BAs (space group F-43m), P on B's site at the B core of the 30° Shockley partial, Burgers vector 1/6⟨112⟩, line along ⟨110⟩, glide plane (111), core structure: glide set, with its core atoms paired along the line, one defect per 13.5 Å of line / r2SCAN (remark: not checked against measurements) / +2/+1 charge-state transition energy in the bulk crystal, away from the dislocation, referenced to the bulk valence band edge: 0.65 eV / +1/0 charge-state transition energy in the bulk crystal, away from the dislocation, referenced to the bulk valence band edge: 1.06 eV
SiC (space group F-43m), Mg on Si's site at the perfect screw dislocation, Burgers vector 1/2⟨110⟩, line along ⟨110⟩, core structure: glide set, reconstructed with a double period, one defect per 12.3 Å of line / r2SCAN (remark: not checked against measurements) / Fermi level above the bulk VBM at which the defect at the core changes between charge states 0 and -1: 0.90 eV / Fermi level above the bulk VBM at which the defect at the core changes between charge states -1 and -2: 1.58 eV / +1/0 charge-state transition energy in the bulk crystal, away from the dislocation, referenced to the bulk valence band edge: 0.21 eV / 0/-1 charge-state transition energy in the bulk crystal, away from the dislocation, referenced to the bulk valence band edge: 0.53 eV / -1/-2 charge-state transition energy in the bulk crystal, away from the dislocation, referenced to the bulk valence band edge: 1.00 eV
GaP (space group F-43m), Si on P's site at the Ga core of the 30° Shockley partial, Burgers vector 1/6⟨112⟩, line along ⟨110⟩, glide plane (111), core structure: glide set, with its core atoms paired along the line, one defect per 15.4 Å of line / r2SCAN (remark: not checked against measurements) / 0/-1 charge-state transition energy in the bulk crystal, away from the dislocation, referenced to the bulk valence band edge: 0.08 eV
AlAs (space group F-43m), Cu on Al's site at the Al core of the 30° Shockley partial, Burgers vector 1/6⟨112⟩, line along ⟨110⟩, glide plane (111), core structure: glide set, with its core atoms paired along the line, one defect per 16.1 Å of line / r2SCAN (remark: not checked against measurements) / +1/0 charge-state transition energy in the bulk crystal, away from the dislocation, referenced to the bulk valence band edge: 0.06 eV / 0/-1 charge-state transition energy in the bulk crystal, away from the dislocation, referenced to the bulk valence band edge: 0.41 eV / -1/-2 charge-state transition energy in the bulk crystal, away from the dislocation, referenced to the bulk valence band edge: 0.95 eV
GaAs (space group F-43m), Cd on Ga's site at the Ga core of the 90° Shockley partial, Burgers vector 1/6⟨112⟩, line along ⟨110⟩, glide plane (111), core structure: glide set, with the double-period reconstruction, one defect per 16.0 Å of line / HSE06 on r2SCAN geometries (remark: not checked against measurements; includes the potential of a charged line, which depends on the cell) / Fermi level above the bulk VBM at which the defect at the core changes between charge states +1 and -1: 0.78 eV
InP (space group F-43m), interstitial H at the In core of the perfect 60° dislocation, Burgers vector 1/2⟨110⟩, line along ⟨110⟩, glide plane (111), core structure: glide set, with a 5/7 ring and a single period, one defect per 16.7 Å of line / r2SCAN (remark: not checked against measurements; includes the potential of a charged line, which depends on the cell) / Fermi level above the bulk VBM at which the defect at the core changes between charge states +1 and -1: 0.57 eV
Si (space group Fd-3m), interstitial Mn at the perfect 60° dislocation, Burgers vector 1/2⟨110⟩, line along ⟨110⟩, glide plane (111), core structure: glide set, with a 5/7 ring and its core atoms paired along the line, one defect per 15.4 Å of line / r2SCAN (remark: not checked against measurements) / +2/+1 charge-state transition energy in the bulk crystal, away from the dislocation, referenced to the bulk valence band edge: 0.04 eV / +1/0 charge-state transition energy in the bulk crystal, away from the dislocation, referenced to the bulk valence band edge: 0.47 eV
AlN (space group P63mc), interstitial Be at the threading edge (a-type) dislocation, Burgers vector 1/3⟨11-20⟩, line along [0001], glide plane (1-100), core structure: 4 ring, one defect per 10.0 Å of line / r2SCAN (remark: not checked against measurements) / Fermi level above the bulk VBM at which the defect at the core changes between charge states +2 and +1: 1.28 eV / Fermi level above the bulk VBM at which the defect at the core changes between charge states +1 and 0: 1.61 eV / Fermi level above the bulk VBM at which the defect at the core changes between charge states 0 and -1: 2.61 eV / +2/+1 charge-state transition energy in the bulk crystal, away from the dislocation, referenced to the bulk valence band edge: 3.00 eV / +1/0 charge-state transition energy in the bulk crystal, away from the dislocation, referenced to the bulk valence band edge: 3.88 eV
AlSb (space group F-43m), Ge on Al's site at the Al core of the 30° Shockley partial, Burgers vector 1/6⟨112⟩, line along ⟨110⟩, glide plane (111), core structure: glide set, with its core atoms paired along the line, one defect per 17.5 Å of line / r2SCAN (remark: not checked against measurements) / +1/0 charge-state transition energy in the bulk crystal, away from the dislocation, referenced to the bulk valence band edge: 0.94 eV / 0/-1 charge-state transition energy in the bulk crystal, away from the dislocation, referenced to the bulk valence band edge: 1.29 eV
AlP (space group F-43m), Cd on Al's site at the Al core of the 30° Shockley partial, Burgers vector 1/6⟨112⟩, line along ⟨110⟩, glide plane (111), core structure: glide set, with its core atoms paired along the line, one defect per 15.5 Å of line / r2SCAN (remark: not checked against measurements) / 0/-1 charge-state transition energy in the bulk crystal, away from the dislocation, referenced to the bulk valence band edge: 0.22 eV
GaN (space group P63mc), Fe on Ga's site at the threading edge (a-type) dislocation, Burgers vector 1/3⟨11-20⟩, line along [0001], glide plane (1-100), core structure: 8 ring, one defect per 10.4 Å of line / r2SCAN (remark: not checked against measurements) / Fermi level above the bulk VBM at which the defect at the core changes between charge states +1 and 0: 0.87 eV / Fermi level above the bulk VBM at which the defect at the core changes between charge states 0 and -1: 1.57 eV / +1/0 charge-state transition energy in the bulk crystal, away from the dislocation, referenced to the bulk valence band edge: 0.01 eV
BN (space group F-43m), Si on B's site at the perfect screw dislocation, b = 1/2⟨110⟩, ξ ∥ ⟨110⟩, lowest-energy core among those found, 10.2 Å of line per defect / r2SCAN (remark: not checked against measurements) / Fermi level above the bulk VBM at which the defect at the core changes between charge states +1 and 0: 2.97 eV / Fermi level above the bulk VBM at which the defect at the core changes between charge states 0 and -1: 3.08 eV